CH2OH on acac-precovered Rh(211) (1.7 acac/nm²), 1.78 nm² cell, acac: acetylacetonate by rev-vdW-DF2 => adsorbate net charge from Bader charge analysis -0.07 e, work function shift upon adsorption -0.07 eV, maximum harmonic vibrational wavenumber of the adsorbate 3311 cm⁻¹
MoI4 on Mo(110) with 23.2 preadsorbed B atoms per nm², lateral cell area: 1.12 nm² by rev-vdW-DF2 => adsorbate net charge from Bader charge analysis 0.34 e, work function shift upon adsorption -0.07 eV, maximum harmonic vibrational wavenumber of the adsorbate 226 cm⁻¹
atomic H adsorbate on the Si termination of NbSi2(10-12) after preadsorption of I to an areal density of 5.2 atoms/nm², lateral cell area: 1.53 nm² by rev-vdW-DF2 => adsorbate net charge from Bader charge analysis -0.62 e, work function shift upon adsorption 0.05 eV, maximum harmonic vibrational wavenumber of the adsorbate 1973 cm⁻¹
SiH2I/IrSi(011) (b < a < c setting, Si-terminated) with 7.6 Si/nm² preadsorbed, lateral cell area: 1.57 nm² by rev-vdW-DF2 => adsorbate net charge from Bader charge analysis 0.00 e, work function shift upon adsorption -0.07 eV, maximum harmonic vibrational wavenumber of the adsorbate 2168 cm⁻¹
Co(CO)4 adsorbed on Al/Co-terminated CoAl(110) precovered with 3.3 C2H5 per nm², 0.91 nm² cell by rev-vdW-DF2 (remark: it may split as it lands) => adsorbate net charge from Bader charge analysis -1.21 e, work function shift upon adsorption 1.09 eV, maximum harmonic vibrational wavenumber of the adsorbate 1981 cm⁻¹
O3 on CH3-precovered Ru(0001) (5.9 CH3/nm²), lateral cell area: 1.02 nm² by rev-vdW-DF2 (remark: includes a transfer of charge that depends on the cell, and is probably overstated; an adsorbed state may be short-lived; only a state on top of the layer, and a chemisorbed one may have been missed; it may split as it lands) => adsorbate net charge from Bader charge analysis -0.55 e, work function shift upon adsorption 1.26 eV, maximum harmonic vibrational wavenumber of the adsorbate 1030 cm⁻¹
CO2 on CO-precovered Ir(111) (3.9 CO/nm²), lateral cell area: 1.03 nm² by rev-vdW-DF2 => adsorbate net charge from Bader charge analysis -0.02 e, work function shift upon adsorption -0.04 eV, maximum harmonic vibrational wavenumber of the adsorbate 2334 cm⁻¹